At the RPBE level, Ta substituting for Ru at the coincidence interface of RuAl(110) with Ti-terminated TiN(111) (one solute atom per 1.64 nm², matched at 13:21 surface cells, rotated by 11.3°, TiN strained by 1.7% and -1.2%) (remark: not checked against measurements; an idealized interface, with no sites tried inside the TiN) shows a min E_seg vs. substitutional solute in bulk RuAl (E_seg < 0: segregation favored) of 0.09 eV.
According to PBEsol, RuAl (CsCl prototype), Σ5 (210)[001] symmetric tilt GB, Mn on Ru site (one solute atom per 1.19 nm²) (remark: not checked against measurements) has a min E_seg vs. substitutional solute in bulk RuAl (E_seg < 0: segregation favored) of -0.65 eV.